With r²SCAN, we obtain for the (B_Ga–As_N) defect complex in wurtzite gallium nitride (No. 186) (charge +1, Cs symmetry, local vibrational mode: the 2nd highest of 7) a share of the mode's kinetic energy (on the defect's B) of 0.55, a share of the mode's kinetic energy (on an N 1.58 Å from the defect's B, the higher in share of 2 such) of 0.14, a share of the mode's kinetic energy (on an N 1.58 Å from the defect's B, the lower in share of 2 such) of 0.12, a share of the mode's kinetic energy (on an N 1.57 Å from the defect's B) of 0.05 and an angle of the motion from the c axis (for the defect's B) of 30 degrees.
Calculations on the dissociation of adsorbed CH3CH(CH3)OH into adsorbed CH3C(CH3)OH and H on CH3-precovered Ru(0001) (5.9 CH3 per nm²) (in-plane cell area 1.02 nm²) with harmonic transition-state theory on r2SCAN+rVV10//rev-vdW-DF2 (remark: the same calculation in rev-vdW-DF2 missed its lab check on clean surfaces' barriers; may be too fast, as any rise to the separated fragments isn't counted) yield a log10 of the forward rate constant in s⁻¹ (200 °C) of -0.7, a log10 of the forward rate constant in s⁻¹ (300 °C) of 1.5, a log10 of the forward rate constant in s⁻¹ (400 °C) of 3.0 and a log10 of the reaction probability per collision from the gas (300 °C, if the layer doesn't block it) of -9.5.
With r2SCAN ΔSCF, we obtain for an O atom (bonded to 3 Al at 1.73 to 1.82 Å; 2.8 Å from the defect's centre; 3.3 Å into the amorphous Al2O3 from the electrode's outer plane) at N on O's site (1.2 Å outside the electrode's outer plane) in a stack of sandwich of non-crystalline Al2O3 between tungsten (110) slabs enriched in oxygen by 6.2 atoms per nm² (remark: atoms' shifts narrowly missed their lab check; one small model of the interface; the stack has a lower, rebuilt form; the shift's zero is unsure by a few tenths of an eV) a core-level O 1s binding-energy shift (relative to the mean line 3 to 5.5 Å from the metal in the amorphous Al2O3 without the defect) of -0.24 eV.
Calculations on a Ga atom (bonded to 5 O; 2.53 Å from the defect) at an O vacancy (charge 0; the missing O was bonded to 1 In and 2 Ga; nearest metals In at 1.4 Å, Ga at 1.5 Å, Ga at 2.5 Å, In at 3.4 Å and Ga at 3.6 Å) in amorphous In-Ga oxide (In:Ga = 1:5) with r²SCAN (remark: such values missed their lab check; a learned potential made the glass) yield a quadrupole coupling C_Q of ⁷¹Ga of -24.3 MHz and a field-gradient asymmetry η of 0.77.
With LC-ωPBE-D3(BJ)/SMD//B3LYP-D4, we obtain for the H3O⁺-assisted cleavage of the Si–N bond of SiF3-NHSi(NH2)3 (a Si3N4 model cluster) by HF in water (associative mechanism, 3 additional explicit waters, preformed etchant complex at 1 mol/L) (remark: this method missed its lab check) a Gibbs energy of the reactant complex relative to the separated reactants (25 °C) of -30.4 kJ/mol, a Gibbs energy of the first transition state relative to the separated reactants (Si-F forms and 2 H transfers, 25 °C) of -16.6 kJ/mol, a Gibbs energy of the first intermediate relative to the separated reactants (adduct, 25 °C) of -83.1 kJ/mol, a Gibbs energy of the second transition state relative to the separated reactants (H transfer, 25 °C) of -43.4 kJ/mol, a Gibbs energy of the second intermediate relative to the separated reactants (adduct, 25 °C) of -63.4 kJ/mol and a Gibbs energy of the third transition state relative to the separated reactants (Si-O forms, 25 °C) of -46.7 kJ/mol.
Calculations on a surface Zn atom (bonded to 2 O and F, and to F of the adsorbate; 2.7 Å below the adsorbate-free surface's top heavy atom) beside reacted WF6 (split into F5W (on O and Zn) and F (on Zn)) on fluorinated ZnO(10-10) (wurtzite) with F at 11.9 per nm² (surface coverage 0.75 nm⁻²) with HSE06 ΔSCF on r2SCAN+rVV10 geometries (remark: its lab check passed, but had no case like this; the surface is metastable, as it has a lower form; its calibration, in a metal, may not carry over; other products may be lower) yield a core-level Zn 2p3/2 binding energy (from the vacuum level of the adsorbate-free surface, calibrated to one measured line) of 1028.91 eV.
With rev-vdW-DF2//r2SCAN+rVV10, we obtain for the reaction La(CF3COO)* + Cl* + CF3COOH(g) → La(CF3COO)2* + HCl(g) at a top La atom (originally bonded to 8 Cl) on LaCl3 surface with (10-10) orientation (surface area of 1.96 nm² per cell) (remark: not checked against measurements) a reaction energy of the ligand's uptake of -0.15 eV.
With CCSD(T)//ωB97X-D3(BJ), we obtain for the ligand-exchange pathway from Sn(CH3)Cl + Al(CH3)3 to Sn(CH3)2 + Al(CH3)2Cl in the gas phase (remark: not checked against measurements) a reaction enthalpy at 298 K of -14.4 kJ/mol.
With PBEsol ΔSCF on r2SCAN+rVV10 geometries, we obtain for a C atom (bonded to H, 2 C and Ru; one of 4 alike) of intact adsorbed tricarbonyl(1,3-cyclohexadiene)ruthenium on bare Mo(110) (coverage 0.89 per nm²) (remark: not checked against measurements; a charge-transfer final state, so the main line may lie higher) a core-level C 1s binding-energy shift (relative to C bonded to H, 2 C and Ru in gaseous Ru(chd)(CO)3, a mean over 4 such atoms, after adding the adsorbate-free surface's work function) of -1.72 eV.
With r²SCAN, we obtain for an O atom (bonded to 2 In and 1 Ga; 3.93 Å from the defect) at interstitial H (charge -1; as H on metal; nearest metals In at 1.8 Å, Ga at 2.9 Å, Ga at 3.0 Å, Ga at 3.2 Å and Ga at 3.3 Å) in amorphous In-Ga oxide (In:Ga = 1:1) (remark: not checked against measurements; a learned potential made the glass; usually not the lowest form at this charge; without the cell's charged background, about 0.2 eV higher per unit of positive charge; with the core hole its sign may differ) an initial-state O 1s binding-energy shift (relative to its element's mean in the defect-free film) of 0.32 eV and an initial-state O 1s binding-energy shift (relative to the same atom without the defect) of 0.04 eV.
With DD-r2SCAN, we obtain for the (H_i–V_Te) defect complex in zincblende cadmium telluride (lowest-energy configuration for each charge state) (remark: not checked against measurements) a lowest principal value of the elastic dipole (positive if it expands the crystal) (charge +1, Fermi level at the valence band top) of -4.4 eV, a middle principal value of the elastic dipole (positive if it expands the crystal) (charge +1, Fermi level at the valence band top) of 1.5 eV and a highest principal value of the elastic dipole (positive if it expands the crystal) (charge +1, Fermi level at the valence band top) of 2.0 eV.
Calculations on B on N's site next to Si on B's site in h-BN (P63/mmc) (at the measured lattice, charge 0, spin 1/2, about Cs symmetry) with PBEsol on HSE06 geometries yield a net spin on all the B atoms of 0.64 electrons, a net spin on all the N atoms of 0.25 electrons and a net spin on all the Si atoms of 0.11 electrons.